{"compound": "aqueous [In(C₃H₇NO₂)(OH)(H₂O)₄]²⁺ ion", "system": "octahedral, singlet, ligand bound by 1 carboxyl O, protonated at amine N; ligand, in any protonation state: L-alaninate", "method": "B3LYP-D4/C-PCM with no outer waters", "In–O(carboxyl) bond length [Å]": 2.161, "In–O(hydroxo) bond length [Å]": 2.048, "length of the shortest In–OH₂ bond [Å]": 2.234, "longest In–OH2 bond length [Å]": 2.272}